compound, system, functional, remark, result
monoclinic gallium oxide, "substitutional nickel on the gallium site, octahedral Ga site, charge -1, 2 unpaired electrons, no free-carrier scattering, 1e20 defects/cm³", r2SCAN + T-matrix and Boltzmann transport, this method missed its lab check on dopants that give free carriers; the defect's scattering is probably a little low; leaves out scattering by the defect's spin or reorientation; the longest shear waves are probably too slow, mean phonon-defect scattering rate τ⁻¹ at a frequency of 1 THz 0.050 ns⁻¹
zero-bias MIM junction of FE Hf₀.₅Zr₀.₅O₂(111) (Pca2_1) with Ru(0001) on both sides, "6 cation planes thick, ordered alloy, at -2% biaxial strain, hcp Ru strained to fit the film, abrupt single-domain model, polarization counted from cubic fluorite", RPBE on r2SCAN+rVV10 geometries, not checked against measurements, "E⊥ in the film (normal to the film plane, negative if opposing P) 1.4 MV/cm"
gaseous ZrCpBr2, name: dibromo(cyclopentadienyl)zirconium, binary-encounter-Bethe (BEB) theory on Hartree-Fock orbitals with an ωB97M-V threshold, not checked against measurements; Hartree-Fock's electronic state may differ from DFT's, maximum of the total ionization cross section σ_ion(E) for electron collisions 22.5 Å²; incident electron energy at maximum ionization cross section 68 eV
a shorted capacitor of polar (Pca21) Hf0.5Zr0.5O2 (001) between Mo(110) electrodes, "8 cation planes thick, ordered alloy, bcc Mo strained to fit the film, single domain, polarization counted from cubic fluorite, with Si in place of all the outermost cations at its top interface, polarized toward the top interface", PBEsol on r2SCAN+rVV10 geometries, the same calculation in HSE06 missed its lab check; an interface reacted, φBn at the interface where P points from the electrode into the film 1.29 eV; electron barrier Φe at the interface with positive bound polarization charge 0.68 eV; hole barrier Φh at the interface with negative bound polarization charge 2.73 eV; φBp at the interface where P points from the film into the electrode 3.34 eV
surface reaction cyclo[C(CCH)CCHCHCHCH](ads) → cyclo[C(C)CCHCHCHCH](ads) + CH(ads) on Ru(10-15), -, RPBE//rev-vdW-DF2, not checked against measurements, "surface reaction energy ΔE, each adsorbate in its own cell -0.30 eV"
the asymmetric 40.5° grain boundary (5 -14 3)/(-5 -13 6) (Σ23) in CsCl-type RhAl, -, GGA-PBEsol, not checked against measurements, EGB 1.68 J m-2
hydroxylated (-111) surface of monoclinic HfO₂ with 2.3 terminal and 2.3 bridging OH groups per nm², "surface Hf atom (bonded to 6 O, and to O of the adsorbate; 1.8 Å below the adsorbate-free surface's top heavy atom; one of 2 alike) beside reacted BuPO3H2 (split into C4H10O3P (on Hf) and H (on O)), adsorbed at a surface density of 0.76 × 10¹⁴ per cm²", r2SCAN on r2SCAN+rVV10 geometries, other products may be lower, initial-state Bader charge of Hf (no core hole) 2.69 e; Bader charge of Hf with the core hole (hole charge included) 2.83 e
"otherwise bare Si₀.₅Ge₀.₅(001)-2×1 surface, biaxially strained by −2.0% to match the in-plane lattice of Si", "reaction SiH2CH3* → SiH2* + CH3* (decomposition of an adsorbed fragment; the group's CH3 moves to a surface Si atom that is three or more bonds from its site, and its Si atom bonds to a surface Ge atom that is two bonds from its site) at the two atoms of one dimer (Si-SiH2CH3 and Si-H), 2.36 nm² surface cell", r2SCAN+rVV10, "a state with two lone dangling bonds may have a lower, spin-polarized form; one random arrangement of the alloy", "C–Si distance for the bond formed in the reaction, in the product 1.88 Å; Si–Ge distance for the bond formed in the reaction, in the product 2.46 Å"
amorphous SiO₂ with 4.1 × 10¹⁴ Si-CH₃ groups/cm², "etch step (*O)2Si(CH3)2 + HCl(g) → (*O)2SiCl(CH3) + CH4(g) (HCl replacing CH3), at the Si atom initially bonded to two O (1.64, 1.65 Å) and two C (1.84, 1.85 Å), 1.84 Å bond cleaved, 1.45 nm² surface cell", rev-vdW-DF2//r2SCAN+rVV10, not checked against measurements; one patch of a glass that a learned potential made; one site of one small amorphous model, initial-state adsorption energy Ead (negative for binding) -0.31 eV
a 5-atom Mo cluster on bare NiAl(110), unreacted with the surface, r2SCAN+rVV10, this method missed its lab check, energy of the heaped or upright form less the flat-lying form 0.05 eV
a free-standing (001) film of 10 cation layers cut from rutile (P42/mnm) TiO2, "2×2 cell, with 2 H2O taken up on each face per 84 Å² cell", r2SCAN+rVV10, not checked against measurements, "average net cation charge from Bader analysis in cation layer 1 from the surface, mean of both surfaces 2.27 e; average net cation charge from Bader analysis in cation layer 2 from the surface, mean of both surfaces 2.30 e; average net cation charge from Bader analysis in cation layer 3 from the surface, mean of both surfaces 2.34 e; average net cation charge from Bader analysis in cation layer 4 from the surface, mean of both surfaces 2.35 e; average net cation charge from Bader analysis in cation layer 5 from the surface, mean of both surfaces 2.36 e"
the gas-phase abstraction Al(CH3)2Cl + CH3 → Al(CH3)2 + CH3Cl, -, ωB97X-D3(BJ), -, q_Hirshfeld(Al) in product 1 0.37 e; length of the newly formed C–Cl bond in the second product 1.77 Å; Mayer's bond order for the new carbon-chlorine bond in the second-listed product 0.97; q_Hirshfeld(C) in product 2 -0.08 e
"Cu (111), bare", "tetrakis(ethylmethylamido)hafnium adsorbed on a full inhibitor layer of butanethiol (bound by BuSH → C4H9S* + ½ H2; 6.1 per nm²), 1.48 nm² supercell, gas pressure 10 Pa", transition-state theory on rev-vdW-DF2//r2SCAN+rVV10, not checked against measurements; with estimated vibrations, "common logarithm of the fraction of sites occupied by the intact molecule at equilibrium at 250 °C, disregarding reactions -12.4"
Si3Ge (P-4m2) with As on 4.17% of the Si sites (1.5×10²¹ cm⁻³), "ordered alloy, periodic array of neutral dopants, site beside 2 Si and 2 Ge, at the undoped r2SCAN lattice, site symmetry mm2, no spin-orbit coupling", HSE06 on r2SCAN geometries, "this method missed its lab check; another form is close in energy, and other methods may prefer it", "optical effective mass of the undoped host in the rigid-band approximation at the same electron concentration 0.446 mₑ; unscreened plasma frequency ħω_p (rigid-band model of the undoped host, same electron density) 2.16 eV"
an intermediate of the gas-phase reaction Si(CH3)2(N(CH3)2)2 + Si(NH2)4 → Si(CH3)2(NH2)(N(CH3)2) + Si(NH2)3(N(CH3)2), "singlet, with both the old and the new bonds; second reactant: a molecular model of an amino group; surface modeled: silicon nitride", ωB97M-V//ωB97X-D3(BJ), not checked against measurements, ΔH_298 with respect to the isolated reactants 98.3 kJ mol⁻¹
neutral C atom interacting with a neutral Tl atom in vacuum, "lowest electronic state found, relative to the separated-atom limit", scalar-relativistic ωB97M-V, "not checked against measurements; lacks spin-orbit coupling, which matters here", pair potential V(r) at r = 0.8 Å 153.3 eV; pair potential V(r) at r = 0.9 Å 93.83 eV; pair potential V(r) at r = 1 Å 58.49 eV; pair potential V(r) at r = 1.1 Å 36.65 eV; pair potential V(r) at r = 1.2 Å 22.78 eV; pair potential V(r) at r = 1.3 Å 13.86 eV
a shorted capacitor of tetragonal (P4mm) PbTiO3 (001) between Pd(001) electrodes, "16 cation planes thick, ending in TiO2 below and PbO above, fcc Pd strained to fit the film, abrupt single-domain model, at the top electrode", TASK on r2SCAN+rVV10 geometries, "the same calculation in r2SCAN+rVV10 missed its lab check; carriers spilled into the film in r2SCAN+rVV10, so barriers and fields reflect a pinned band edge, not the interface; includes any change in the interface's bonding", change in electron Schottky barrier height on polarization reversal (P away from minus toward the electrode) 0.90 eV
SiCl₄ on fluorinated bixbyite In₂O₃(111) (10.1 F/nm²), "undissociated, 0.56 molecules/nm²", r2SCAN+rVV10, "one of several forms of this termination; at best metastable, as a reacted form is lower in r2SCAN+rVV10; a bond of the surface opens", surface preparation energy (distortion to the adsorption geometry) 1.58 eV; ΔE_def of the adsorbate 2.35 eV; E_int between the deformed adsorbate and surface -4.65 eV; change in nonlocal dispersion energy on adsorption -0.50 eV; ΔZPE of adsorption 0.03 eV; highest adsorbate harmonic frequency 657 cm^-1
"In-Ga-Zn oxide (amorphous, 2:1:1 metal atomic ratio)", "O atom (bonded to 2 In and 1 Ga at 1.82 to 2.17 Å) (the higher in coupling of 2 such), non-defective cell, melt-quench realization 5", LAK on r2SCAN geometries, such values missed their lab check; a learned potential made the glass, ¹⁷O QCC (C_Q) 4.57 MHz
"In-Ga-Zn oxide (amorphous, 3:1:1 metal atomic ratio)", "Ga atom (bonded to 5 O at 1.92 to 2.06 Å), non-defective cell, melt-quench realization 2", HSE06 on r2SCAN geometries, such values missed their lab check; a learned potential made the glass, C_Q(⁷¹Ga) 9.8 MHz
bare (110)-oriented tungsten surface, "O atom (bonded to C, and to W of the surface) of intact adsorbed Mo(CO)6, adsorbed at a surface density of 0.88 × 10¹⁴ per cm²", RPBE ΔSCF on r2SCAN+rVV10 geometries, "not checked against measurements; at best metastable, as a reacted form is lower", O 1s XPS chemical shift (work function of the adsorbate-free surface added) from O bound to C in gas-phase molybdenum hexacarbonyl -4.23 eV
magnesium oxide (MgO), "substitutional indium on the magnesium site, defect charge of +1", HSE06, -, In self-force constant (same in all directions) 22.8 eV/Å²
the gas-phase dissociation SnMe3(OMe) → SnMe3 + OCH3, -, PBE0-D3(BJ)//ωB97X-D3(BJ), not checked against measurements, ΔE_diss(0 K) 3.30 eV
gaseous TiCpCl2, name: dichloro(cyclopentadienyl)titanium, ωB97M-V//ωB97X-D3(BJ), not checked against measurements, vertical IP 8.01 eV; first adiabatic ionization energy 7.90 eV; EA_vert 1.16 eV; adiabatic electron affinity 1.56 eV; vertical photodetachment energy of the anion 1.82 eV
amorphous Si3N4 with 4.3 NH2 and 4.3 NH per nm², "reaction N-H* + Ru(EtCp)2 → N-Ru(EtCp)* + EtCpH (Ru(EtCp)2 = bis(ethylcyclopentadienyl)ruthenium) at a full inhibitor layer of dichlorodimethylsilane (bound by SiMe2Cl2 + H* → SiC2H6Cl* + HCl; 2.6 per nm²), less one molecule per cell,, 1.16 nm² cell", HSE06-D3(BJ)//r2SCAN+rVV10, not checked against measurements; its edge-sharing tetrahedra may be unusually reactive; one patch of a glass that a learned potential made; the slab has a lower form, "ETS relative to the separated reactants 2.02 eV; transition-state energy relative to the adsorbed state 3.03 eV; change in transition-state energy due to the inhibitor (inhibited − uninhibited, most favorable site on each) 0.34 eV; ΔE_rxn (separated reactants → adsorbed products) 0.97 eV; overall reaction energy, separated reactants to separated products 1.91 eV"
gaseous MnBr(CO)4, name: bromotetracarbonylmanganese, PBE0-D3(BJ)//ωB97X-D3(BJ), not checked against measurements; the double hybrid and the other functionals disagree, vertical IP 8.79 eV
gaseous GeCl3(OH)⁺, "doublet, cation of: trichloro(hydroxy)germane", ωB97X-D3(BJ), -, smallest germanium–chlorine internuclear separation (central atom to ligand) 2.056 Å; largest Ge–Cl separation between centre and ligand 2.178 Å; r(Ge-O) 1.708 Å; smallest Cl–Ge–Cl valence angle 75 deg; maximum Cl–Ge–Cl valence angle 115 deg; smallest Cl–Ge–O valence angle 111 deg
surface step CH₃N(C)CH₂* + O* → CH₃N(C)CH* + OH* on the (111) face of nickel, -, harmonic transition-state theory on optB88-vdW//rev-vdW-DF2, the same calculation in rev-vdW-DF2 missed its lab check on barriers, "log10 of the site-normalized forward rate constant in s⁻¹ at unit coverages, 200 °C 0.1; log10 of the site-normalized forward rate constant in s⁻¹ at unit coverages, 300 °C 2.5; log10 of the site-normalized forward rate constant in s⁻¹ at unit coverages, 400 °C 4.2; log10 of the backward rate constant in site⁻¹ s⁻¹ at 300 °C and unit coverages 4.6"
"SiH₄(ads) on Si-terminated WSi₂(112), tetragonal phase", -, optB88-vdW//rev-vdW-DF2, the same calculation in rev-vdW-DF2 missed its lab check on binding energies, free energy of adsorption with harmonic vibrational contributions at 200 °C and 10 Pa 0.64 eV; free energy of adsorption with harmonic vibrational contributions at 300 °C and 10 Pa 0.81 eV; free energy of adsorption with harmonic vibrational contributions at 400 °C and 10 Pa 0.99 eV
"the aqueous conversion of [MoO(HO2)(O2)2(H2O)]⁻ (roughly pentagonal bipyramidal, singlet, ligand bound by 5 O, protonated at O) to [MoO(H2O2)(O2)2(OH)]⁻ (pentagonal bipyramidal, singlet, ligand bound by 4 O and 1 OH, protonated at O and coordinated O)", "balanced by liquid water; ligand, in any protonation state: peroxide", LC-ωPBE-D3(BJ)/SMD//B3LYP-D4 with no outer waters, not checked against measurements, standard Gibbs energy change at 25 °C 3.8 kJ mol⁻¹
amorphous SiBCN with 8 at.% H (Si₂₈B₂₄N₅₄C₈H₁₀ model), "one NH3 molecule, lowest-energy site in one cell, centered 2.45 Å from the nearest atom of the pristine glass, shortest contact H–N 1.75 Å", PBE0-D3(BJ) on r2SCAN+rVV10 geometries, "not checked against measurements; the glass is a bond-switching model; for the intact gas, which may also react with the glass", "incorporation energy E_inc (free-gas reference, negative means bound) -1.94 eV"
silicon (Si), "defect pair of boron at a substitutional site and a chromium interstitial, charge 0, spin 5/2, about C3v symmetry, nucleus: Si with 1 B at 2.16 Å, 3 Si at 2.37 to 2.46 Å and 1 Cr at 2.59 Å, 2.59 Å from the atom with the most spin, mean of 3 alike", HSE06, -, ∫(ρ↑ − ρ↓) dV over the atom's Voronoi cell 0.062 electrons; PAW-sphere s spin population of the atom -0.003 electrons; net p-electron spin within the atom's projector augmented-wave sphere 0.008 electrons; d-orbital spin population in the atom's PAW sphere 0.006 electrons